glassy Ti0.33Nb0.31Al0.3Ta0.06O2.035 was studied in r²SCAN+rVV10 (remark: a learned potential made the glass), where its ρ equals 4.302 g cm⁻³, its modulus of elasticity equals 107 GPa, its average cation CN equals 5.30, its mean bond length ⟨d⟩ equals 1.912 angstrom and its ΔE_f equals -3.09 eV per atom.